Computed values

formula, space group, case, functional, result
orthorhombic HfFe5B2, "Immm, no. 71", "Cl-on-B substitution, doped with 25% chlorine", PBEsol, density of states within about 0.4 eV of the Fermi energy 0.875 states/eV per atom; spin polarisation near the Fermi level -35.62 %; M_tot per cell 16.19 μB; highest spin magnetic moment among all atomic sites 1.826 μB
monoclinic Ca3Pt7Cu2, "C2/m, no. 12", "neutral missing Ca atom (16-fold site), supercell size: 36 atoms", r2SCAN, density of states within about 0.4 eV of the Fermi energy 0.496 states/eV per atom
tetragonal Ta4AlGe, "I422, no. 97", "neutral Ta on the Ge site, supercell size: 24 atoms", HSE06, density of states within about 0.4 eV of the Fermi energy 0.518 states/eV per atom
trigonal LaCoZn, "P31m, no. 157", "neutral missing La atom, supercell size: 27 atoms", PBEsol, density of states within about 0.4 eV of the Fermi energy 0.856 states/eV per atom
Nb3Si2, P4/mbm, "Pt substituting for Si, 1 in 12", r2SCAN+rVV10, density of states within about 0.4 eV of the Fermi energy 0.465 states/eV per atom
tetragonal FeCoHfSi2, "I-4m2, no. 119", "neutral missing Fe atom, supercell size: 25 atoms", r2SCAN, density of states within about 0.4 eV of the Fermi energy 0.491 states/eV per atom
hexagonal Hf3C2Sb, "P6_3/mmc, no. 194", -, BLYP, density of states within about 0.4 eV of the Fermi energy 0.350 states/eV per atom
SrPt4In, F-43m, "Tl substituting for In, 1 in 4", HSE06, density of states within about 0.4 eV of the Fermi energy 0.275 states/eV per atom